Simulation summary

According to transition-state theory on PBEsol, a single Sn adatom on Pd(100) (remark: the same calculation in r2SCAN+rVV10 missed its lab check on barriers; the prefactor is assumed, and may be tenfold off) has an adatom-surface atom exchange rate per path at 25 °C of 0.0020 s⁻¹, an adatom-surface atom exchange rate per path at 100 °C of 2.2 s⁻¹, an adatom-surface atom exchange rate per path at 250 °C of 6700 s⁻¹ and an adatom-surface atom exchange rate per path at 400 °C of 570000 s⁻¹. According to ωB97M-V/C-PCM//B3LYP-D4, the aqueous cleavage of the Si-O bond of Si(OH)2-O in the ring Si(OH)2O(SiH2O) (a cluster model of strained SiO2) by two HF (3 further explicit waters, etchant at 1 mol/L, its parts already together, associative path) (remark: this method missed its lab check) has a largest free energy barrier at 25 °C measured from the reactants or any preceding minimum of 41.1 kJ/mol and a log10 of the pseudo-first-order Eyring rate constant per bond in s⁻¹ at 25 °C and 1 mol/L preassociated etchant of 5.6. At the rev-vdW-DF2 level, H2O adsorbed on Ru(10-15) precovered with 2.4 Me-amd per nm² (1.69 nm² cell, Me-amd: N,N'-dimethylacetamidinate) shows a shortest adsorbate-to-substrate O–Ru bond distance of 2.35 angstrom and an O–H bond distance in the adsorbate of 0.99 angstrom. At the r2SCAN ΔSCF level, substitutional B on the Al site complexed with substitutional Sc on the Al site in aluminium nitride (charge 0, atom: Sc with 4 N at 2.03 to 2.08 Å, part of the defect) (remark: such values missed their lab check, which had only other elements) shows a Sc 2p XPS chemical shift vs. Sc on the Al site (q = 0) of 0.03 eV, an initial-state Sc 2p binding-energy shift with respect to the Sc_Al defect with charge 0 of 0.09 eV and a core-hole screening contribution to the Sc 2p binding-energy shift with respect to substitutional Sc_Al with charge 0 of -0.06 eV. At the DFT (r2SCAN) level, substitutional Al on the La site complexed with an interstitial H atom in hexagonal lanthanum sesquioxide (charge +1, C1 but nearly Cs symmetry, local vibrational mode: the highest of 7, mainly a stretch of O-H) shows a fractional contribution of the defect's hydrogen atom to the kinetic energy of the mode of 0.94, a fractional contribution to the kinetic energy of the mode from one oxygen atom located 0.97 Å from the defect hydrogen of 0.06 and an angle between the c axis and the displacement of the defect H atom of 46 degrees. At the DFT (r2SCAN) level, dissolved W in dipalladium silicide in P-62m (Δμ_i ≤ 0 and vacancy E_f ≥ 0 as the only bounds on the rich limits, no limits from other compounds) (remark: not checked against measurements; a lower, disordered structure isn't counted; this route is in doubt) shows an equilibrium E_a for interstitial diffusion from the ground-state site, Pd-rich of 3.23 eV and an equilibrium E_a for interstitial diffusion from the ground-state site, Si-rich of 3.45 eV. At the hybrid DFT (HSE06) level, a substitutional Au atom complexed with a substitutional Ga atom in elemental silicon (charge -1, spin 1/2, about Cs symmetry, nucleus: Au with 3 Si at 2.36 to 2.39 Å and 1 Ga at 2.65 Å, part of the defect, 2.39 Å from the atom with the most spin) (remark: transition-metal guests' couplings missed their lab check; the orbital term is left out, and may be large) shows a ¹⁹⁷Au principal hyperfine coupling constant of smallest magnitude of -1.38 MHz, an intermediate-magnitude principal value of the ¹⁹⁷Au hyperfine tensor of -54.0 MHz, a principal component of the ¹⁹⁷Au HFC tensor with the largest absolute value of -66.7 MHz and a core-polarization contribution to the isotropic ¹⁹⁷Au hyperfine coupling of -5.74 MHz. According to LDA on r2SCAN+rVV10 geometries, a free-standing (100) slab of polar orthorhombic (Pca21) Hf0.5Zr0.5O2 with 6 cation layers (c as polar axis, alternating Hf and Zr planes, 1×2 cell, no passivation, 1 Zn for Hf with 1 O vacancy per cell of 51 Å², dopants in the top cation layer at the face lower in vacuum level before doping) (remark: the same calculation in r2SCAN+rVV10 missed its lab check; the doped film is only metastable with the dopants in the middle; includes a rearrangement of a face with the dopants in the middle) has a segregation energy relative to the film centre, negative if favourable of -1.757 eV per Zn. According to r2SCAN+rVV10, a C atom (in C4H13AlNO; bonded to 3 H and N; one of 2 alike) of the adsorbed product of the step O-AlH2(NEtMe2)* + H2O → O-AlH(OH)(NEtMe2)* + H2 (earlier: AlH3(NEtMe2) binds at O-H and loses H as H2) on surface-hydroxylated (0001) α-Al2O3 (areal density of bridging OH = 15.3 nm⁻²) (surface coverage 0.73 nm⁻²) (remark: the product may have lower forms) has a shortest C–H bond of 1.09 angstrom, a largest bonded C–H distance of 1.10 angstrom, a d(C–N) of 1.48 angstrom and a height h above the top non-H atom of the adsorbate-free slab of 2.8 angstrom. According to harmonic transition-state theory on RPBE//rev-vdW-DF2, the formation of Mo(CO)5* and NH3* from Mo(NH3)(CO)5* on the Mo/N-terminated (001) facet of β-phase Mo2N (remark: the program warned about an electronic state; only an estimate, as no saddle converged; further bonds break past the saddle) has a log10 of the backward rate constant in site⁻¹ s⁻¹ at 300 °C and unit coverages of -1.9. At the DFT (PBEsol) level, randomly placed interstitial N atoms in AlIr in Pm-3m (6.1 per 100 lattice sites, initial site selected by a machine-learning potential) (remark: the interstitials may not be on their most stable site; many interstitials left their starting site) shows a g(E_F), electronic density of states per atom at the Fermi level of 0.18 states/(eV atom). According to DFT (r2SCAN), the 12 non-hydroxyl O atoms (those within 4 Å of the defect) at interstitial H (charge -1; as a hydroxyl; nearest metals Ga at 2.3 Å, Ga at 2.6 Å, In at 2.6 Å, Ga at 2.7 Å and In at 2.7 Å) in non-crystalline In-Ga oxide of metal composition In:Ga = 1:1 (remark: not checked against measurements; a learned potential made the glass; metals trap two of the electrons, and in HSE06 such forms are almost never as stable as charge +1; includes a lasting rearrangement of the glass; without the cell's charged background, about 0.2 eV higher per unit of positive charge) has a site-averaged initial-state O 1s CLBE shift relative to the same sites without the defect of -0.03 eV. According to r2SCAN on r2SCAN+rVV10 geometries, a surface O atom (bonded to 2 Ga, and to Ga of the adsorbate; 1.8 Å below the adsorbate-free surface's top heavy atom) beside the adsorbed product of the step O-GaMe2* + O3 → O-GaMe(OOOMe)* (earlier: GaMe3 binds at O-H and loses Me as CH4) on hydroxylated β-Ga2O3(010), with 5.8 terminal OH and 5.8 bridging OH per nm² (coverage 0.73 per nm²) (remark: the product may have lower forms) has an initial-state Bader charge of O (no core hole) of -1.29 e and an O Bader charge (core-hole state, incl. hole charge) of -0.78 e. At the RPBE on rescaled r2SCAN geometries level, a free-standing 0.45 nm diameter [100] nanowire of Ta2Si in I4/mcm (6 atoms per repeat, as Ta4Si2) (remark: this method missed its lab check on elements' work functions) shows a Φ of 3.74 eV. At the HSE06 on r2SCAN geometries level, an O atom (bonded to 2 Ga and 1 Zn; 3.91 Å from the defect) at interstitial H (charge +1; as a hydroxyl; nearest metals Ga at 2.3 Å, Ga at 2.4 Å, Ga at 2.7 Å, Ga at 3.0 Å and Ga at 3.0 Å) in amorphous indium gallium zinc oxide with an atomic ratio of In:Ga:Zn = 1:4:1 (remark: such values missed their lab check; a learned potential made the glass) shows an oxygen-17 quadrupolar coupling C_Q of 4.55 MHz. At the r2SCAN+rVV10 level, the band of the antisymmetric C-H stretch of CH3 bonded to Si (6 modes per cell) at the reacting site after the step Hf-O-H* + SiMe3(NMe2) → Hf-O-SiMe3* + HNMe2 (earlier: HfCl4 binds at O-H and loses Cl as HCl, then H2O replaces the grafted group's Cl with OH, releasing HCl (three times)) on α-cristobalite SiO2(101) slab bearing 4.9 single silanols (≡Si-OH) per square nanometer of surface (cell area 1.6 nm²) (remark: such values missed their lab check in r2SCAN+rVV10; the product may have lower forms) shows a minimum harmonic wavenumber among the band's modes of 3087 cm⁻¹ and a maximum harmonic wavenumber among the band's modes of 3103 cm⁻¹.